First-principles data

Task: estimate the r²SCAN result for beryllium sulfide (BeS) [P42/mnm, no. 136].
Answer: average volume per atom 15 A^3/atom

Q: What does DFT-LDA give for Pb3S2Se [P-3m1, no. 164]?
A: The frequency of the lowest Γ-point optical mode (negative values denote imaginary frequencies) is 48.07 cm⁻¹.